Simulation summary

At the RPBE//rev-vdW-DF2 level, the reaction SiI2CH2CHCH2* → CH2CHCH2* + SiI2* on Co/Si-terminated CoSi2(110) (remark: no saddle, and the path may rise further) shows a proposed-path barrier height above the adsorbed initial state of 0.87 eV.